Calculated properties

compound; space group; case; functional; result
PtHfS4; P2/m; -; PBE+D3(BJ); reciprocal of the direction-averaged inverse hole effective mass 0.576 m_0
SrO2; Cmmm; at 4 GPa; rev-vdW-DF2; H − H(I4/mmm) 121.1 meV/atom